Simulation summary

HSE06 on r²SCAN+rVV10 geometries run on polar orthorhombic (Pca21) HfO2 with Ca on 6.25% of the cation sites and compensating vacancies on 3.12% of the O sites, Hf30Ca2O62 SQS supercell, one configuration, matched to the polar phase's (001) plane at 0% biaxial strain, own lowest-energy orientation (remark: not checked against measurements) finished: HOMO energy relative to the polar Pca2_1 film, anion-aligned = 0.00 eV, conduction band minimum relative to that of the polar Pca21 film (aligned at the anions) = 0.00 eV
HSE06 on r²SCAN+rVV10 geometries run on antipolar orthorhombic (Pbca) HfO2 with N on 3.12% of the anion sites and compensating vacancies on 1.56% of the O sites, clamped to the polar phase's (111) plane at 0% biaxial strain, in its own lowest orientation, Hf32O61N2 cell (remark: not checked against measurements) finished: HOMO energy relative to the polar Pca2_1 film, anion-aligned = 0.04 eV, conduction band minimum relative to that of the polar Pca21 film (aligned at the anions) = -0.01 eV
HSE06 on r²SCAN+rVV10 geometries run on tetragonal (P42/nmc) ZrO2 with uncompensated vacancies on 3.12% of the O sites, clamped to the polar phase's (001) plane at -2% biaxial strain, in its own lowest orientation, Zr32O62 cell (remark: not checked against measurements) finished: HOMO energy relative to the polar Pca2_1 film, anion-aligned = 0.54 eV, conduction band minimum relative to that of the polar Pca21 film (aligned at the anions) = 0.15 eV
HSE06 on r²SCAN+rVV10 geometries run on monoclinic (P21/c) Hf0.5Zr0.5O2 with Ce on 6.25% of the cation sites, clamped to the polar phase's (001) plane at +3% biaxial strain, in its own lowest orientation, one quasi-random Hf15Zr15Ce2O64 cell (remark: not checked against measurements) finished: HOMO energy relative to the polar Pca2_1 film, anion-aligned = 0.02 eV, conduction band minimum relative to that of the polar Pca21 film (aligned at the anions) = 0.27 eV
HSE06 on r²SCAN+rVV10 geometries run on AFE Pbca Hf0.5Zr0.5O2 containing substitutional N (3.12% of anion sites) and compensating O vacancies (1.56% of O sites), Hf16Zr16O61N2 SQS supercell, one configuration, matched to the polar phase's (001) plane at 0% biaxial strain, own lowest-energy orientation (remark: not checked against measurements) finished: HOMO energy relative to the polar Pca2_1 film, anion-aligned = 0.04 eV, conduction band minimum relative to that of the polar Pca21 film (aligned at the anions) = 0.03 eV
HSE06 on r²SCAN+rVV10 geometries run on tetragonal HfO2:Ti (P42/nmc, Ti at 6.25% of cations), Hf30Ti2O64 SQS supercell, one configuration, matched to the polar phase's (111) plane at -2% biaxial strain, own lowest-energy orientation (remark: not checked against measurements; the tetragonal cell is distorted, and is tetragonal only on average) finished: HOMO energy relative to the polar Pca2_1 film, anion-aligned = -0.10 eV, conduction band minimum relative to that of the polar Pca21 film (aligned at the anions) = 0.18 eV
HSE06 on r²SCAN+rVV10 geometries run on t-phase ZrO2 (P42/nmc) with 6.25% Ga (cation-site basis) and 1.56% compensating O vacancies (O-site basis), Zr30Ga2O63 SQS supercell, one configuration, matched to the polar phase's (111) plane at -1% biaxial strain, own lowest-energy orientation (remark: not checked against measurements; the polar phase is strongly distorted) finished: HOMO energy relative to the polar Pca2_1 film, anion-aligned = -0.13 eV, conduction band minimum relative to that of the polar Pca21 film (aligned at the anions) = 0.12 eV
HSE06 on r²SCAN+rVV10 geometries run on Sn-substituted Pbca HfO2 (antipolar orthorhombic), Sn/(all cations) = 6.25%, Hf30Sn2O64 SQS supercell, one configuration, matched to the polar phase's (111) plane at +2% biaxial strain, own lowest-energy orientation (remark: not checked against measurements) finished: HOMO energy relative to the polar Pca2_1 film, anion-aligned = -0.05 eV, conduction band minimum relative to that of the polar Pca21 film (aligned at the anions) = -0.24 eV
HSE06 on r²SCAN+rVV10 geometries run on antipolar o-phase of Hf0.5Zr0.5O2 with space group P 2_1/b 2_1/c 2_1/a (Pbca), Hf16Zr16O64 SQS supercell, one configuration, matched to the polar phase's (101) plane at +1% biaxial strain, own lowest-energy orientation (remark: not checked against measurements) finished: HOMO energy relative to the polar Pca2_1 film, anion-aligned = -0.12 eV, conduction band minimum relative to that of the polar Pca21 film (aligned at the anions) = -0.22 eV
HSE06 on r²SCAN+rVV10 geometries run on antipolar orthorhombic (Pbca) HfO2 with Y on 12.5% of the cation sites and compensating vacancies on 3.12% of the O sites, clamped to the polar phase's (001) plane at +2% biaxial strain, in its own lowest orientation, one quasi-random Hf28Y4O62 cell (remark: not checked against measurements) finished: HOMO energy relative to the polar Pca2_1 film, anion-aligned = -0.05 eV, conduction band minimum relative to that of the polar Pca21 film (aligned at the anions) = 0.13 eV
HSE06 on r²SCAN+rVV10 geometries run on antipolar orthorhombic (Pbca) Hf0.5Zr0.5O2 with Mg on 3.12% of the cation sites and compensating vacancies on 1.56% of the O sites, clamped to the polar phase's (001) plane at +1% biaxial strain, in its own lowest orientation, one quasi-random Zr16Hf15MgO63 cell (remark: not checked against measurements) finished: HOMO energy relative to the polar Pca2_1 film, anion-aligned = -0.11 eV, conduction band minimum relative to that of the polar Pca21 film (aligned at the anions) = 0.12 eV
HSE06 on r²SCAN+rVV10 geometries run on antipolar o-phase of ZrO2 with space group P 2_1/b 2_1/c 2_1/a (Pbca), coherent with the (011) plane of the polar phase at 0% biaxial strain, in its own most stable orientation (remark: not checked against measurements) finished: HOMO energy relative to the polar Pca2_1 film, anion-aligned = -0.13 eV, conduction band minimum relative to that of the polar Pca21 film (aligned at the anions) = -0.16 eV
HSE06 on r²SCAN+rVV10 geometries run on HfO2 (polar orthorhombic, No. 29) doped with Y and Nb on 6.25% and 6.25% of the cation sites respectively, Hf28Y2Nb2O64 SQS supercell, one configuration, matched to the polar phase's (001) plane at -2% biaxial strain, own lowest-energy orientation (remark: not checked against measurements) finished: HOMO energy relative to the polar Pca2_1 film, anion-aligned = -0.05 eV, conduction band minimum relative to that of the polar Pca21 film (aligned at the anions) = -0.08 eV
HSE06 on r²SCAN+rVV10 geometries run on polar orthorhombic (Pca21) ZrO2 with Y on 12.5% of the cation sites and compensating vacancies on 3.12% of the O sites, Zr28Y4O62 SQS supercell, one configuration, matched to the polar phase's (111) plane at 0% biaxial strain, own lowest-energy orientation (remark: not checked against measurements; a more distorted form of the stress-free polar phase is lower) finished: HOMO energy relative to the polar Pca2_1 film, anion-aligned = 0.00 eV, conduction band minimum relative to that of the polar Pca21 film (aligned at the anions) = 0.00 eV
HSE06 on r²SCAN+rVV10 geometries run on monoclinic (P21/c) HfO2 with Mg on 3.12% of the cation sites and compensating vacancies on 1.56% of the O sites, clamped to the polar phase's (001) plane at +2% biaxial strain, in its own lowest orientation, one quasi-random Hf31MgO63 cell (remark: not checked against measurements) finished: HOMO energy relative to the polar Pca2_1 film, anion-aligned = 0.09 eV, conduction band minimum relative to that of the polar Pca21 film (aligned at the anions) = 0.35 eV
HSE06 on r²SCAN+rVV10 geometries run on substoichiometric antipolar Pbca ZrO2 missing 1.56% of its oxygen atoms, with the vacancies uncompensated, epitaxially constrained to the polar phase's +2% biaxially strained (001) plane, in its own most stable orientation, Zr32O63 cell (remark: not checked against measurements) finished: HOMO energy relative to the polar Pca2_1 film, anion-aligned = -0.08 eV, conduction band minimum relative to that of the polar Pca21 film (aligned at the anions) = -0.12 eV
HSE06 on r²SCAN+rVV10 geometries run on Be-substituted Pbca ZrO2 (antipolar orthorhombic), Be/(all cations) = 3.12%, compensating O vacancy site fraction = 1.56%, Zr31BeO63 SQS supercell, one configuration, matched to the polar phase's (001) plane at +2% biaxial strain, own lowest-energy orientation (remark: not checked against measurements) finished: HOMO energy relative to the polar Pca2_1 film, anion-aligned = -0.12 eV, conduction band minimum relative to that of the polar Pca21 film (aligned at the anions) = -0.01 eV